DFT results

VSnS4 (Cmmm), at 2 GPa by SevenNet-0 (machine-learned potential) => atomic volume 20.5 A^3/atom
Pb4C3Ge (P-4m2) by PET-OMat-S (machine-learned potential) => E_f 1.20 eV per atom
BaCo2AsPO8 (R3), -2% biaxial strain in the (0001) plane by PBE (remark: doubtful) => electronic density of states near the Fermi level (within about 0.4 eV) 0.304 states/eV per atom, near-EF spin polarization -99.35 %
EuPd2Ge2 (P4/nmm), -0.75% biaxial strain in the (110) plane by PBE => calculated band gap 0.00 eV
Ag10Cu2Sn3Sb (Pm) by MACE-MPA-0 (machine-learned potential) => lowest zone-centre optic mode frequency (negative when imaginary) 32.20 cm^-1
TiIrSi2 (P4/mmm) by MACE-MPA-0 (machine-learned potential) (remark: doubtful: it relaxed to a cell whose proportions differ from the given one's by over 8%) => lowest zone-centre optic mode frequency (negative when imaginary) 115.2 cm^-1
Nb3CrN4 (Imm2), at 12 GPa by PET-MAD-S 1.6 (machine-learned potential) => atomic volume 9.8 A^3/atom
germanium carbide (GeC) (Cm) by MACE-MPA-0 (machine-learned potential) => atomic volume 12.4 A^3/atom